| compound | space group | functional | G_VRH [GPa] | Young's modulus (Voigt–Reuss–Hill average) [GPa] | VRH Poisson's ratio | polycrystalline longitudinal sound velocity [km/s] | polycrystalline transverse sound velocity [km/s] | Debye characteristic temperature from elastic data [K] |
|---|---|---|---|---|---|---|---|---|
| Ni5Al7 | Amm2, #38 | MACE-MPA-0 (machine-learned potential) | 48.42 | 128.2 | 0.324 | 6.033 | 3.078 | 436.0 |